Simulation summary

[r²SCAN] FeRhPd2Pt2 (space group Pmc21): volume = 14.5 Å³/atom
[r2SCAN+rVV10] Ba4AgInI2 (space group P2/m): volume = 43.9 Å³/atom
[r2SCAN+rVV10] La3Bi2S (space group P-3m1): volume = 32.4 Å³/atom
[r²SCAN] Hf₂IrGa (space group P2₁/m, No. 11): volume = 18.6 Å³/atom
[r²SCAN] Sc₈Ni₂Ir (space group C2/m, No. 12): volume = 19.7 Å³/atom
[r²SCAN] BaCu2F8 (space group C2): volume = 15.5 Å³/atom
[r²SCAN] AlTa3N4 (space group Pm-3m): volume = 10.3 Å³/atom
[r²SCAN] BaGaPaO₅ (space group C2/c, No. 15): volume = 16.6 Å³/atom